DFT results

crystal & case & theory & remark & log10 of the reverse-reaction rate per second with zero-point vibrational energy correction, 125 °C & log10 of the reverse-reaction rate per second with zero-point vibrational energy correction, 400 °C \\
\hline
Si dangling bond backed by O_2Ge in the interface region of SiO$_2$ on the Ge(001) substrate & 1.1 Å into the amorphous SiO2 from interface 2, total charge 0, reaction: Si• + HCl → Si-Cl + H & r²SCAN + transition-state theory with a kT/h prefactor & one path at one site in one model; the products have a lower arrangement; not checked against measurements & 9.6 & 11.2 \\
a Ge dangling bond (backed by two Ge and one O) near the interface of GeO2 on Ge(001) & 0.9 Å into the Ge from interface 1, total charge 0, reaction: Ge-H + NH3 → Ge-NH2 + H2 & RPBE + transition-state theory with a kT/h prefactor & one path at one site in one model; the bonds that change differ from those named; an end point may not be fully relaxed; may include a change elsewhere in the stack; more than one step, with one saddle converged; not checked against measurements & -8.8 & 0.3 \\
a Si dangling bond (backed by two Si and one O) near the interface of SiO2 on Si(001) & 1.2 Å into the Si from interface 1, total charge 0, reaction: Si-H + HCl → Si-Cl + H2 & r²SCAN+rVV10 + transition-state theory with a kT/h prefactor & one path at one site in one model; not checked against measurements & -16.3 & -4.1 \\
Si₂Ge≡Ge• centre near the SiO$_2$/relaxed Si$_{0.25}$Ge$_{0.75}$(001) interface & 1.4 Å into the Si0.25Ge0.75 from interface 1, total charge +1, reaction: Ge-H → bare Ge + H in a nearby bond & HISS + transition-state theory with a kT/h prefactor & one path at one site in one model; the same calculation in HSE06 missed its lab check & 4.6 & 8.2 \\